At the r²SCAN+rVV10 level, HfI4 adsorbed on a full inhibitor layer of acetylacetone (enol) (bound by Hacac + OH* → C5H7O2* + H2O; 3.3 per nm²), less one molecule per cell, on a-HfO₂ with an OH site density of 6.7 sites/nm² (simulation cell cross-section 1.19 nm²) (remark: one patch of a glass that a learned potential made) shows a shortest I–Hf distance between the molecule and the surface (I in the molecule, Hf in the surface) of 3.02 Å, a shortest Hf–O distance between the molecule and the surface (Hf in the molecule, O in the surface) of 2.06 Å, a shortest distance from the molecule's Hf to an inhibitor's O of 2.01 Å, an elevation of the precursor's Hf above the highest non-hydrogen atom of the undisturbed layer of -1.6 Å and a net Bader charge of the adsorbed molecule of 0.00 e.